r2SCAN+rVV10 gives monoclinic AlAgCl5 [C2/c] a vibrational free energy at 50 K of 33 meV per atom, a vibrational free energy at 100 K of 28 meV per atom, a vibrational free energy at 200 K of 5 meV per atom, a vibrational free energy at 298 K of -28 meV per atom, a vibrational free energy at 600 K of -170 meV per atom and a vibrational free energy at 1000 K of -418 meV per atom. DFT (r2SCAN) predicts that rhombohedral WZn2MgO6 [R3] has a vibrational free energy at 50 K of 66 meV per atom, a vibrational free energy at 100 K of 64 meV per atom, a vibrational free energy at 200 K of 55 meV per atom, a vibrational free energy at 298 K of 38 meV per atom, a vibrational free energy at 600 K of -51 meV per atom and a vibrational free energy at 1000 K of -223 meV per atom. r2SCAN+rVV10 predicts that rhombohedral CdRb4Br6 [R-3c] has a vibrational free energy at 50 K of 13 meV per atom, a vibrational free energy at 100 K of 4 meV per atom, a vibrational free energy at 200 K of -31 meV per atom, a vibrational free energy at 298 K of -78 meV per atom, a vibrational free energy at 600 K of -266 meV per atom and a vibrational free energy at 1000 K of -575 meV per atom. DFT (r2SCAN) predicts that hexagonal ThRb2Si3O9 [P63/m] has a vibrational free energy at 50 K of 77 meV per atom, a vibrational free energy at 100 K of 74 meV per atom, a vibrational free energy at 200 K of 61 meV per atom, a vibrational free energy at 298 K of 41 meV per atom, a vibrational free energy at 600 K of -55 meV per atom and a vibrational free energy at 1000 K of -234 meV per atom. DFT (r2SCAN) predicts that InF2 [C2/m] has a vibrational free energy at 50 K of 41 meV per atom, a vibrational free energy at 100 K of 38 meV per atom, a vibrational free energy at 200 K of 22 meV per atom, a vibrational free energy at 298 K of -4 meV per atom, a vibrational free energy at 600 K of -123 meV per atom and a vibrational free energy at 1000 K of -340 meV per atom. r2SCAN+rVV10 predicts that rhombohedral PtBa2 [R-3m] has a vibrational free energy at 50 K of 10 meV per atom, a vibrational free energy at 100 K of -1 meV per atom, a vibrational free energy at 200 K of -39 meV per atom, a vibrational free energy at 298 K of -90 meV per atom, a vibrational free energy at 600 K of -290 meV per atom and a vibrational free energy at 1000 K of -616 meV per atom. r2SCAN+rVV10 gives AgHg2AlTe4 [I-42m] a vibrational free energy at 50 K of 18 meV per atom, a vibrational free energy at 100 K of 9 meV per atom, a vibrational free energy at 200 K of -24 meV per atom, a vibrational free energy at 298 K of -68 meV per atom, a vibrational free energy at 600 K of -248 meV per atom and a vibrational free energy at 1000 K of -546 meV per atom. r2SCAN+U gives triclinic RhCoCa3O6 [P-1] a vibrational free energy at 50 K of 58 meV per atom, a vibrational free energy at 100 K of 56 meV per atom, a vibrational free energy at 200 K of 47 meV per atom, a vibrational free energy at 298 K of 29 meV per atom, a vibrational free energy at 600 K of -64 meV per atom and a vibrational free energy at 1000 K of -244 meV per atom. DFT (r2SCAN) gives hexagonal erbium hydroxide [P63/m] a vibrational free energy at 50 K of 165 meV per atom, a vibrational free energy at 100 K of 164 meV per atom, a vibrational free energy at 200 K of 157 meV per atom, a vibrational free energy at 298 K of 145 meV per atom, a vibrational free energy at 600 K of 77 meV per atom and a vibrational free energy at 1000 K of -59 meV per atom. DFT (r2SCAN) predicts that Na2CuAs [Cmcm] has a vibrational free energy at 50 K of 26 meV per atom, a vibrational free energy at 100 K of 22 meV per atom, a vibrational free energy at 200 K of 0.0 meV per atom, a vibrational free energy at 298 K of -33 meV per atom, a vibrational free energy at 600 K of -178 meV per atom and a vibrational free energy at 1000 K of -429 meV per atom. DFT (r2SCAN) predicts that triclinic barium pyrovanadate [P-1] has a vibrational free energy at 50 K of 66 meV per atom, a vibrational free energy at 100 K of 63 meV per atom, a vibrational free energy at 200 K of 50 meV per atom, a vibrational free energy at 298 K of 29 meV per atom, a vibrational free energy at 600 K of -72 meV per atom and a vibrational free energy at 1000 K of -260 meV per atom. DFT (r2SCAN) gives EuPdP [P63/mmc] a vibrational free energy at 50 K of 27 meV per atom, a vibrational free energy at 100 K of 22 meV per atom, a vibrational free energy at 200 K of -1 meV per atom, a vibrational free energy at 298 K of -34 meV per atom, a vibrational free energy at 600 K of -181 meV per atom and a vibrational free energy at 1000 K of -435 meV per atom. DFT (r2SCAN) gives AgRhGeS4 [Imma] a vibrational free energy at 50 K of 43 meV per atom, a vibrational free energy at 100 K of 40 meV per atom, a vibrational free energy at 200 K of 26 meV per atom, a vibrational free energy at 298 K of 3 meV per atom, a vibrational free energy at 600 K of -110 meV per atom and a vibrational free energy at 1000 K of -318 meV per atom. DFT (r2SCAN) gives tetragonal thorium germanate [I41/amd] a vibrational free energy at 50 K of 66 meV per atom, a vibrational free energy at 100 K of 64 meV per atom, a vibrational free energy at 200 K of 54 meV per atom, a vibrational free energy at 298 K of 37 meV per atom, a vibrational free energy at 600 K of -54 meV per atom and a vibrational free energy at 1000 K of -229 meV per atom. DFT (r2SCAN) predicts that rhombohedral RuCa3O6 [R-3] has a vibrational free energy at 50 K of 61 meV per atom, a vibrational free energy at 100 K of 60 meV per atom, a vibrational free energy at 200 K of 52 meV per atom, a vibrational free energy at 298 K of 36 meV per atom, a vibrational free energy at 600 K of -51 meV per atom and a vibrational free energy at 1000 K of -222 meV per atom. DFT (r2SCAN) gives orthorhombic KInSe2O6 [Pnma] a vibrational free energy at 50 K of 62 meV per atom, a vibrational free energy at 100 K of 59 meV per atom, a vibrational free energy at 200 K of 46 meV per atom, a vibrational free energy at 298 K of 26 meV per atom, a vibrational free energy at 600 K of -75 meV per atom and a vibrational free energy at 1000 K of -264 meV per atom.